[HSE06 ΔSCF on r2SCAN+rVV10 geometries] amorphous HfO2 with 6.7 OH per nm², surface O atom (bonded to 3 Hf; 3.9 Å below the adsorbate-free surface's top heavy atom) beside reacted Si(nPr)Cl3 (split into C3H7Cl2Si (on O) and Cl (on Hf)), coverage 0.84 per nm² (remark: its lab check passed, but had no case like this; one small patch, and a learned potential made the glass; other products may be lower): core-level O 1s binding energy (from the vacuum level of the adsorbate-free surface, calibrated to one measured line) = 534.16 eV, core-level O 1s binding-energy shift (relative to the substrate's own line) = -0.19 eV
[PBEsol ΔSCF on r2SCAN+rVV10 geometries] a-SiO₂ (4.1 OH/nm²), O atom (in a molecule with no bond to the surface; bonded to H and C; donating an H bond to O) of intact adsorbed acetylacetone (enol), θ = 0.69 nm⁻² (remark: its lab check passed, but had no case like this; one small patch, and a learned potential made the glass; the surface is metastable, as it has a lower form): core-level O 1s binding energy (from the vacuum level of the adsorbate-free surface, calibrated to one measured line) = 538.76 eV, core-level O 1s binding-energy shift (relative to the substrate's own line) = 0.60 eV